Calculated properties

According to r2SCAN with HSE06 band edges, gadolinium at the zinc position in Zn4SeS3 [P-43m] (ordered alloy) (remark: a charge may not be stable; a further charge may be stable; this method missed its lab check) has a minimum stable charge state of -1 e.
According to r2SCAN with HSE06 band edges, tantalum at the aluminum position in Ga3AlP4 [P-43m] (ordered alloy) (remark: a charge may not be stable) has a minimum stable charge state of -1 e.